Calculated properties

1. vitreous Ta3N5, reaction Ta-N + NH3 → Ta-NH2 + H-N of one molecule with one Ta-N bond, at one 2.2 Å bond picked for a low transition state and for a low product, with the attacked Ta bonded to 6 N, and the leaving N to 3 Ta at angles of 94° and 172° to the bond: PBE0-D3(BJ) on r2SCAN+rVV10 geometries (remark: barely checked against measurements; a learned potential made the glass; other bonds change too; probably about 0.2 eV too low, to judge by coupled cluster on molecules; the search is unsure in glasses with a metal; next to no barrier is left with zero-point energy; the attacked bond doesn't fully break) E_act with respect to the molecule's most favorable state next to the bond 0.06 eV
2. F-covered Ru(10-10) (1.1 F atoms per nm² on the terrace), etch step *RuO2F + *F → RuO2F2(g) (the Ru is an adatom, and takes F from the terrace), 0.92 nm² cell: rev-vdW-DF2//r2SCAN+rVV10 (remark: not checked against measurements; a higher saddle may lie on the way; its electronic state is in doubt; r2SCAN+rVV10's magnetism here may be an artefact; the initial surface has a lower form) activation energy 1.31 eV, overall barrier including desorption (largest rise from any state to a later one) 6.58 eV
3. zinc-blende-structure ZnS(110), clean, etch step *SH + *SH → *S + H2S(g) (H2S forming from SH and a neighbouring SH; once the site has reacted with 2 HF), 1.22 nm² cell: HSE06-D3(BJ)//r2SCAN+rVV10 (remark: not checked against measurements; a higher saddle may lie on the way; a lower path may exist; the initial surface may have a lower form; the saddle covers only a later part of the step; the saddle may be that of another motion) forward activation energy, relative to the initial state (IS) 1.48 eV
4. am-HfO2 with 6.7 F per nm² of surface, ligand transfer F* + SiCl(CH3)3 → Cl* + SiF(CH3)3, which hands Cl to a top Hf atom (originally bonded to 5 F and 1 O), 1.19 nm² cell: ωB97M-V//r2SCAN+rVV10 (remark: r2SCAN+rVV10 missed its lab check on barriers; one patch of a glass that a learned potential made; the barrier may be largely the molecule's release from another site; the surface is metastable, as it has a lower form) activation barrier relative to the adsorbed state 0.94 eV, energy of the TS referenced to the separated reactants 0.06 eV, backward barrier from the adsorbed product state 0.97 eV
5. clean cobalt (0001) surface, reaction Ni(CO)4 → Ni(CO)3* + CO* (dissociative adsorption), 0.84 nm² cell: r2SCAN+rVV10 (remark: this method missed its lab check on barriers) activation barrier relative to the adsorbed state 0.00 eV, apparent barrier referenced to separated reactants -2.97 eV, reverse activation energy 0.24 eV
6. geminal-silanol-terminated α-quartz SiO2(0001) (9.7 OH nm⁻²), etch step (*O)SiF3 + HCl(g) + NH3(g) → *OH + NH3(g) + SiClF3(g) (HCl breaking the last Si-O back bond, with NH3 as the proton's relay; once the site has reacted with 1 HF), 1.44 nm² cell: HSE06-D3(BJ)//r2SCAN+rVV10 with a CCSD(T) cluster correction (remark: r2SCAN+rVV10 missed its lab check on barriers; a barrierless path may exist; a higher saddle may lie on the way; a proton is already shared or passed in the adsorbed state; the saddle covers only a later part of the step) activation barrier relative to the adsorbed reactants 1.72 eV, overall energy barrier (largest increase from any state to a subsequent one, including desorption) 1.72 eV
7. β-Si3N4(0001) with 6.0 NH2 and 6.0 NH per nm², reaction N-H* + Nb(OEt)5 → N-Nb(OEt)4* + EtOH (first ligand exchange), 1.50 nm² cell: r2SCAN+rVV10 (remark: this method missed its lab check on barriers) energy barrier relative to the adsorbed reactants 0.85 eV, E(TS) − E(separated reactants) -0.52 eV, backward activation energy from the adsorbed product complex 0.18 eV, overall energy barrier including desorption (largest rise from any state to a subsequent one) 1.27 eV
8. clean rhodium (111) surface, reaction OMe* → H2C=O* + H* (ligand's decomposition on a metal; following MeOH → OMe* + H), 0.99 nm² cell: rev-vdW-DF2//r2SCAN+rVV10 (remark: its electronic state is in doubt; r2SCAN+rVV10's magnetism here may be an artefact) activation energy 0.59 eV, reverse activation energy 0.69 eV
9. Ge(100)-(2×1), with one H on each dimer atom, reaction Ge-H* + AlCl3 → Ge-Cl* + AlHCl2 (ligand's swap with surface hydrogen), 1.28 nm² cell: ωB97M-V//r2SCAN+rVV10 with a CCSD(T) cluster correction (remark: not checked against measurements) activation barrier relative to the adsorbed state 1.03 eV, apparent barrier referenced to separated reactants 0.15 eV, backward barrier from the adsorbed products 0.48 eV, overall energy barrier including desorption (largest rise from any state to a later one) 1.66 eV
10. β-ZrF4(100) slab with one ZrF4 unit added, ligand transfer F* + TiCl4 → Cl* + TiFCl3, which hands Cl to the added Zr atom (originally bonded to 6 F), 1.54 nm² cell: HSE06-D3(BJ)//r2SCAN+rVV10 (remark: r2SCAN+rVV10 missed its lab check on barriers; a higher saddle may lie on the way; a lower path may exist; the saddle may be that of another motion) activation barrier relative to the adsorbed state 0.17 eV, energy of the TS referenced to the separated reactants -0.83 eV
11. vitreous La2Si2O7, reaction La-O + CH3OH → La-OCH3 + H-O of one molecule with one La-O bond, at one 2.16 Å bond picked for a low transition state and for a low product, with the attacked La bonded to 6 O, and the leaving O to 3 La at angles of 127° and 138° to the bond: PBE0-D3(BJ) on r2SCAN+rVV10 geometries (remark: barely checked against measurements; a learned potential made the glass; other bonds change too; probably about 0.2 eV too low, to judge by coupled cluster on molecules; the search is unsure in glasses with a metal; the attacked bond doesn't fully break; the starting state may be no true minimum) E_act with respect to the molecule's most favorable state next to the bond 0.85 eV
12. slab of Si(111) whose top-layer atoms are each capped with one H, etch step I2(g) → I (on a further Si) + I (on a further Si), with the surface's Si-Si parted, and Si-H formed (the first reaction of I2 near the Si-Si back bond of (*Si)3SiI), 1.15 nm² cell: RPBE//r2SCAN+rVV10 (remark: r2SCAN+rVV10 missed its lab check on barriers; another bond may react more easily) activation barrier relative to the adsorbed reactants 1.50 eV, ΔE‡ measured from the separated reactants 1.51 eV, reverse activation energy 0.26 eV, effective activation energy E_a,eff (greatest rise from any state to any later state) 1.51 eV
13. clean platinum (111) surface, reaction WF6 → WF5* + F* (dissociative adsorption), 1.07 nm² cell: rev-vdW-DF2//r2SCAN+rVV10 (remark: r2SCAN+rVV10 missed its lab check on barriers; a higher saddle may lie on the way; its electronic state is in doubt) activation barrier relative to the adsorbed state 1.22 eV, apparent barrier referenced to separated reactants 0.97 eV, reverse activation energy 0.13 eV, ΔE‡_overall, largest rise from any state to a subsequent one 1.22 eV
14. bare InAs(110), reaction N2H4 → NHNH2* + H* (dissociative adsorption), 1.57 nm² cell: rev-vdW-DF2//r2SCAN+rVV10 (remark: r2SCAN+rVV10 missed its lab check on barriers) activation barrier relative to the adsorbed state 1.84 eV, apparent barrier referenced to separated reactants 0.76 eV, reverse activation energy 0.23 eV
15. OH-covered a-Ta2O5 with 4.7 OH nm⁻², reaction O-H* + O-Zr(NMe2)3* → (O)2Zr(NMe2)2* + HNMe2 (later ligand exchange; following O-H* + Zr(NMe2)4 → O-Zr(NMe2)3* + HNMe2; the grafted Zr is bonded to two O and one OH of the surface), 1.27 nm² cell: ωB97M-V//r2SCAN+rVV10 (remark: r2SCAN+rVV10 missed its lab check on barriers; one patch of a glass that a learned potential made; the proton has already passed before the step; the saddle may be that of another motion; the starting fragment isn't quite the equation's) activation energy relative to the initial point of the path 0.61 eV, backward barrier from the adsorbed products 0.06 eV, overall energy barrier including desorption (largest rise from any state to a later one) 1.21 eV
16. hydroxylated ZnO (wurtzite) (0001), 5.6 bridging OH/nm^2, reaction OH* + phenol → OPh* + H2O (surface group's replacement), 1.08 nm² cell: r2SCAN+rVV10 (remark: not checked against measurements; no saddle was found; the barrier from the intact adsorbed state is unknown; the polar slab has an unscreened field; the product isn't quite the equation's) activation energy relative to the initial point of the path 0.00 eV, overall energy barrier including desorption (largest rise from any state to a later one) 1.41 eV
17. H-free a-SiO_xC_y with 9 at.% C (cell composition Si42C10O64), reaction Si-O + CH3OH → Si-OCH3 + H-O of one molecule with one Si-O bond, at the bond with the lowest transition state found: rev-vdW-DF2 on r2SCAN+rVV10 geometries (remark: barely checked against measurements; the glass is a bond-switching model; probably about 0.2 eV too low, to judge by coupled cluster on molecules; includes the molecule's move from another atom, where it may react more easily) E_act with respect to the molecule's most favorable state next to the bond 0.71 eV
18. bare GaAs(110), reaction NH3 → NH2* + H* (dissociative adsorption), 1.35 nm² cell: rev-vdW-DF2//r2SCAN+rVV10 (remark: r2SCAN+rVV10 missed its lab check on barriers) activation barrier relative to the adsorbed state 2.00 eV, apparent barrier referenced to separated reactants 0.86 eV, reverse activation energy 0.49 eV
19. vitreous Al3O3N, reaction Al-O + NH3 → Al-NH2 + H-O of one molecule with one Al-O bond, at one 1.86 Å bond picked as typical, with the attacked Al bonded to 5 O and 1 N, and the leaving O to 3 Al at angles of 129° and 140° to the bond: r2SCAN+rVV10 (remark: barely checked against measurements; a learned potential made the glass; other bonds change too; probably about 0.2 eV too low, to judge by coupled cluster on molecules; the search is unsure in glasses with a metal) E_act with respect to the molecule's most favorable state next to the bond 1.26 eV
20. clean MgO(100) surface, etch step COF2(g) → COF (on 1 Mg and 1 O) + F (on 2 Mg), with the surface's Mg-O parted (COF2 breaking its C-F bond), 1.41 nm² cell: r2SCAN+rVV10 (remark: not checked against measurements; a lower path may exist; the path starts from an adduct; the saddle covers only a later part of the step; the saddle may be that of another motion) barrier height above the first point on the reaction path 0.76 eV, ΔE‡ measured from the separated reactants -0.78 eV
21. bare rutile GeO2(110), etch step CF4(g) → CF3 (on 1 O) + F (on 1 Ge) (CF4 breaking its C-F bond), 1.07 nm² cell: r2SCAN+rVV10 (remark: not checked against measurements; sensitive to the slab's thickness) activation barrier relative to the adsorbed reactants 1.87 eV, ΔE‡ measured from the separated reactants 1.43 eV, reverse activation energy 2.99 eV, effective activation energy E_a,eff (greatest rise from any state to any later state) 1.87 eV
22. H-terminated Si0.5Ge0.5(100)-(2×1) with one H per dimer atom, etch step (*Ge)GeH3 → *GeH + GeH2(g) (GeH2 leaving; once the site has reacted with 2 H2), 1.22 nm² cell: HSE06-D3(BJ)//r2SCAN+rVV10 with a CCSD(T) cluster correction (remark: r2SCAN+rVV10 missed its lab check on barriers; a lower path may exist; one random arrangement of the alloy; the products lie above the transition state; the saddle covers only part of the step) activation energy 1.62 eV, overall energy barrier (largest increase from any state to a subsequent one, including desorption) 2.12 eV
23. hydroxyl-covered β-Ga2O3(010) surface bearing 5.8 terminal and 5.8 bridging OH groups nm⁻², reaction O-SnMe(NMe2)2* + H2O → O-SnMe(NMe2)(OH)* + HNMe2 (co-reactant's ligand exchange; following O-H* + SnMe(NMe2)3 → O-SnMe(NMe2)2* + HNMe2; the grafted Sn is bonded to one O and one OH of the surface), 1.37 nm² cell: RPBE//r2SCAN+rVV10 (remark: r2SCAN+rVV10 missed its lab check on barriers; a higher saddle may lie on the way; the barrier may be largely the molecule's release from another site) activation barrier relative to the adsorbed state 0.38 eV, apparent barrier referenced to separated reactants 0.35 eV, backward barrier from the adsorbed products 0.56 eV
24. H-saturated diamond(111) with every topmost C atom capped by one H, etch step (*C)3CH + H2O(g) → (*C)2CH(OH) + *CH (H2O breaking the C-C back bond), 0.88 nm² cell: HSE06-D3(BJ)//r2SCAN+rVV10 with a CCSD(T) cluster correction (remark: r2SCAN+rVV10 missed its lab check on barriers) activation barrier relative to the adsorbed reactants 6.73 eV, ΔE‡ measured from the separated reactants 6.63 eV, reverse activation energy 1.17 eV, effective activation energy E_a,eff (greatest rise from any state to any later state) 6.73 eV